DFT results

According to r²SCAN+rVV10, one aluminum atom on an unsupported 1H-phase WS₂ monolayer with one sulfur vacancy on the upper side (transition-state structure for through-plane migration across the sheet) has a deformation energy of the sheet of 7.59 eV.
According to rev-vdW-DF2, free-standing 2H-phase MoSe₂ monolayer with one Se atom replaced by NO (remark: the same atoms are lower as another defect; a lower bound, as the guest's own compounds aren't counted; not checked against measurements) has a formation energy when neutral (Mo-rich, with N from N2 gas and O from O2 gas) of -0.13 eV and a formation energy when neutral (Se-rich, with N from N2 gas and O from O2 gas) of 0.79 eV.